Calculated properties

crystal	symmetry	system	method	remark	distance between the V-Al neighbours that the load stretches most (at 21% shear strain) [Å]	distance between the V-Al neighbours that the load stretches most (at 24.5% shear strain) [Å]	distance between the V-Al neighbours that the load stretches most (at 28% shear strain) [Å]
VAl3 (vanadium trialuminide)	I4/mmm	D0₂₂, ideal shear in the (001)[110] system, relaxed (other stresses zero)	DFT-r2SCAN	run without spin, though a magnetic state lies lower at the highest stress; past the first instability in r2SCAN	3.084	3.145	3.207